{"compound": "α-cristobalite SiO₂(101) slab with 4.9 single Si–OH groups per square nanometer of surface", "system": "reaction O-Sn(NMe2)3* + H2 → O-SnH(NMe2)2* + HNMe2 (co-reactant's ligand exchange; following O-H* + Sn(NMe2)4 → O-Sn(NMe2)3* + HNMe2; the grafted Sn is bonded to one O of the surface), 1.63 nm² cell", "method": "r²SCAN+rVV10", "remark": "charges from the smooth valence density", "Bader charge on the reacting Sn atom in the transition state [e]": 2.12, "Bader charge on the reacting N atom in the transition state [e]": -1.18}